DFT (r2SCAN) predicts that the Ga_Si defect near the interface of Si3N4 with the polar faces of GaN (a-Si3N4/GaN(0001) Ga-face, interface 1, 2.6 Å into the a-Si3N4, site bonded to 4 N) (remark: one site in one model; one charge is only metastable; the glass itself may hold the carrier; the defect moves or rebonds away from this site; the same calculation in HSE06 missed its lab check) has a transition level above valence band of GaN (0/-1) of 0.35 eV.